Relaxed structures from a DFT study of these cases:
- cleavage on the (100) plane of InAs (F-43m)
- the (100) surface of InAs (F-43m)

They can include metastable forms, forms that only their symmetry keeps from distorting, and reference structures, such as a clean host or a free molecule. Many lattices were held, and may come from another functional. Learned potentials proposed many of the starting structures, and made any amorphous part.

A slab (6 As and 6 In atoms), relaxed in r2SCAN with the first 4 atoms held:
12
Lattice="4.3204 0 0 0 4.3204 0 0 0 29.3" pbc="T T F"
As 2.16 0 12.36
In 2.16 2.16 13.887
As 0 2.16 15.415
In 0 0 16.943
As 2.16 0 6.233
In 2.16 2.16 7.738
As 0 2.16 9.319
In 0 0 10.815
As 2.16 0 18.475
In 2.16 2.16 20.003
As 0 2.16 21.539
In 0 0 23.2

A slab (6 As and 6 In atoms, net moment 1.6 μB), relaxed in r2SCAN with the first 4 atoms held:
12
Lattice="4.3204 0 0 0 4.3204 0 0 0 29.3" pbc="T T F"
As 2.16 0 12.36
In 2.16 2.16 13.887
As 0 2.16 15.415
In 0 0 16.943
As 2.16 0 6.229
In 2.16 2.16 7.746
As 0 2.16 9.316
In 0 0 10.815
As 2.16 0 18.477
In 2.16 2.16 20
As 0 2.16 21.545
In 0 0 23.195

A slab (6 As and 6 In atoms), relaxed in r2SCAN with the first 4 atoms held:
12
Lattice="4.3204 0 0 0 4.3204 0 0 0 29.3" pbc="T T F"
As 2.16 0 12.36
In 2.16 2.16 13.887
As 0 2.16 15.415
In 0 0 16.943
As 4.099 1.505 7.125
In 2.571 3.634 7.766
As 0.672 2.27 9.293
In 4.304 0.105 10.823
As 2.161 0.008 18.46
In 2.117 2.169 20.014
As 4.282 2.173 21.589
In 1.114 0.013 22.88

A slab (12 As and 12 In atoms), relaxed in r2SCAN with the first 8 atoms held:
24
Lattice="4.3204 -4.3204 0 4.3204 4.3204 0 0 0 29.3" pbc="T T F"
As 2.16 0 12.36
As 6.481 0 12.36
In 2.16 -2.16 13.887
In 2.16 2.16 13.887
As 4.32 -2.16 15.415
As 4.32 2.16 15.415
In 0 0 16.943
In 4.32 0 16.943
As 4.111 -2.816 7.124
As 4.111 1.505 7.124
In 2.599 -0.688 7.783
In 6.92 -0.688 7.783
As 5.002 -2.045 9.293
As 5.002 2.276 9.293
In 4.304 -4.207 10.823
In 4.304 0.114 10.823
As 2.162 0.002 18.459
As 6.483 0.002 18.459
In 6.448 -2.158 20.012
In 6.448 2.162 20.012
As 4.291 -2.157 21.589
As 4.291 2.164 21.589
In 1.126 0.004 22.878
In 5.446 0.004 22.878

A slab (24 As and 24 In atoms), relaxed in r2SCAN with the first 16 atoms held:
48
Lattice="8.6408 0 0 0 8.6408 0 0 0 29.3" pbc="T T F"
As 2.16 0 12.36
As 6.481 0 12.36
As 2.16 4.32 12.36
As 6.481 4.32 12.36
In 2.16 2.16 13.887
In 6.481 2.16 13.887
In 2.16 6.481 13.887
In 6.481 6.481 13.887
As 0 2.16 15.415
As 4.32 2.16 15.415
As 0 6.481 15.415
As 4.32 6.481 15.415
In 0 0 16.943
In 4.32 0 16.943
In 0 4.32 16.943
In 4.32 4.32 16.943
As 4.112 1.503 7.124
As 8.432 1.503 7.124
As 4.112 5.823 7.124
As 8.432 5.823 7.124
In 2.6 3.631 7.783
In 6.92 3.631 7.783
In 2.6 7.951 7.783
In 6.92 7.951 7.783
As 0.679 2.276 9.294
As 5 2.276 9.294
As 0.679 6.597 9.294
As 5 6.597 9.294
In 4.303 0.115 10.822
In 8.624 0.115 10.822
In 4.303 4.436 10.822
In 8.624 4.436 10.822
As 2.162 0.002 18.459
As 6.482 0.002 18.459
As 2.162 4.322 18.459
As 6.482 4.322 18.459
In 2.13 2.162 20.012
In 6.45 2.162 20.012
In 2.13 6.483 20.012
In 6.45 6.483 20.012
As 4.294 2.165 21.589
As 8.614 2.165 21.589
As 4.294 6.485 21.589
As 8.614 6.485 21.589
In 1.127 0.005 22.877
In 5.448 0.005 22.877
In 1.127 4.325 22.877
In 5.448 4.325 22.877

A slab (24 As and 24 In atoms), relaxed in r2SCAN with the first 12 atoms held:
48
Lattice="8.6408 0 0 0 8.6408 0 0 0 30.8" pbc="T T F"
As 0 2.16 13.887
As 4.32 2.16 13.887
As 0 6.481 13.887
As 4.32 6.481 13.887
In 0 0 15.415
In 4.32 0 15.415
In 0 4.32 15.415
In 4.32 4.32 15.415
As 2.16 0 16.942
As 6.481 0 16.942
As 2.16 4.32 16.942
As 6.481 4.32 16.942
In 2.156 3.267 5.979
In 2.157 6.115 7.195
In 6.477 2.162 7.32
As 4.659 6.47 7.588
As 8.295 6.47 7.588
As 0.295 2.137 7.807
As 4.017 2.137 7.807
In 4.336 4.419 9.317
In 8.619 4.419 9.317
In 0.022 8.471 9.301
In 4.292 8.471 9.301
As 6.478 0.021 10.799
As 2.157 4.333 10.824
As 2.157 8.626 10.839
As 6.478 4.318 10.853
In 2.16 2.167 12.371
In 6.48 2.151 12.383
In 2.16 6.476 12.389
In 6.48 6.505 12.37
In 2.163 6.481 18.388
In 6.485 2.16 18.537
In 6.483 6.481 18.454
In 2.165 2.159 18.594
As 0.047 6.481 19.851
As 4.279 6.48 19.851
As 4.371 2.16 20.152
As 8.599 2.16 20.152
In 4.34 4.484 21.573
In 8.633 4.484 21.573
In 4.339 8.477 21.573
In 8.633 8.478 21.573
As 6.486 5.264 23.01
As 6.486 7.692 23.008
In 2.167 2.16 23.199
As 2.166 4.651 23.184
As 2.166 8.31 23.185

A slab (24 As and 24 In atoms, net moment 1.6 μB), relaxed in r2SCAN with the first 12 atoms held:
48
Lattice="8.6408 0 0 0 8.6408 0 0 0 30.8" pbc="T T F"
As 0 2.16 13.887
As 4.32 2.16 13.887
As 0 6.481 13.887
As 4.32 6.481 13.887
In 0 0 15.415
In 4.32 0 15.415
In 0 4.32 15.415
In 4.32 4.32 15.415
As 2.16 0 16.942
As 6.481 0 16.942
As 2.16 4.32 16.942
As 6.481 4.32 16.942
In 2.157 3.178 5.841
In 2.157 5.974 7.122
In 6.477 2.183 7.378
As 4.635 6.462 7.596
As 8.32 6.461 7.597
As 0.295 2.152 7.807
As 4.018 2.152 7.807
In 4.341 4.424 9.321
In 8.614 4.423 9.321
In 0.035 8.473 9.281
In 4.28 8.473 9.281
As 6.478 0.021 10.785
As 2.158 4.332 10.828
As 2.158 8.629 10.841
As 6.478 4.321 10.868
In 6.48 2.145 12.372
In 2.16 2.167 12.362
In 2.16 6.477 12.377
In 6.48 6.516 12.359
In 2.162 6.481 18.377
In 6.483 6.481 18.448
In 6.483 2.16 18.528
In 2.163 2.159 18.58
As 0.05 6.479 19.852
As 4.275 6.479 19.853
As 4.367 2.159 20.155
As 8.599 2.159 20.155
In 0.027 4.48 21.565
In 4.299 4.48 21.565
In 0.027 8.479 21.565
In 4.299 8.479 21.565
As 6.484 5.28 22.952
As 6.484 7.677 22.95
In 2.163 2.159 23.223
As 2.163 4.65 23.217
As 2.163 8.308 23.217

A slab (24 As and 24 In atoms), relaxed in r2SCAN with the first 16 atoms held:
48
Lattice="8.6408 0 0 0 8.6408 0 0 0 29.3" pbc="T T F"
As 2.16 0 12.36
As 6.481 0 12.36
As 2.16 4.321 12.36
As 6.481 4.321 12.36
In 2.16 2.16 13.887
In 6.481 2.16 13.887
In 2.16 6.481 13.887
In 6.481 6.481 13.887
As 0 2.16 15.415
As 4.32 2.16 15.415
As 0 6.481 15.415
As 4.32 6.481 15.415
In 0 0 16.943
In 4.32 0 16.943
In 0 4.321 16.943
In 4.32 4.321 16.943
As 1.249 0 6.05
As 7.393 0 6.051
As 1.14 4.321 6.739
As 7.5 4.321 6.739
In 1.957 1.908 7.741
In 6.686 1.907 7.744
In 1.957 6.734 7.741
In 6.686 6.734 7.744
As 4.321 2.143 9.06
As 4.321 6.498 9.06
As 0.002 2.134 9.507
As 0.002 6.508 9.507
In 4.321 0 10.73
In 4.321 4.321 10.709
In 0 0 10.949
In 0 4.321 10.906
As 6.483 0 18.437
As 2.155 0 18.457
As 2.157 4.321 18.493
As 6.483 4.321 18.489
In 2.172 2.146 20.012
In 6.491 2.121 19.996
In 2.172 6.496 20.012
In 6.491 6.521 19.996
As 4.299 1.943 21.572
As 0.037 2.005 21.607
As 0.037 6.637 21.607
As 4.299 6.699 21.572
In 4.967 4.321 22.334
In 7.797 4.321 22.403
In 7.262 0 22.921
In 4.221 0 23.743

A slab (12 As and 12 In atoms), relaxed in r2SCAN with the first 6 atoms held:
24
Lattice="4.3204 -4.3204 0 4.3204 4.3204 0 0 0 30.8" pbc="T T F"
As 4.32 -2.16 13.888
As 4.32 2.161 13.888
In 4.32 -4.32 15.415
In 4.32 0.001 15.415
As 2.16 0.001 16.943
As 6.48 0.001 16.943
In 2.16 2.148 7.466
As 4 -2.167 7.667
As 4.64 2.153 7.667
In 4.321 -0.008 9.291
In 4.319 4.312 9.291
As 2.16 0.003 10.835
As 6.48 -0.009 10.837
In 2.16 2.157 12.365
In 6.48 2.158 12.357
In 2.16 -2.158 18.466
In 6.48 -2.158 18.474
As 4.315 -2.155 19.995
As 4.326 2.165 19.995
In 4.32 -4.315 21.538
In 4.321 0.005 21.538
As 6.48 -0.311 23.164
As 2.16 0.328 23.161
In 2.16 -2.152 23.36
